| Crystal | System | Method | Remark | Longest Mo–I bond in the adsorbed species [Å] |
|---|---|---|---|---|
| MoI4 adsorbed on Si-terminated tetragonal MoSi2(112) precovered with 6.5 CH3 per nm² | 1.24 nm² cell | rev-vdW-DF2 | the surface itself rearranges; the layer has a lower arrangement that the search missed; may include a further rebuilding of the surface | 2.60 |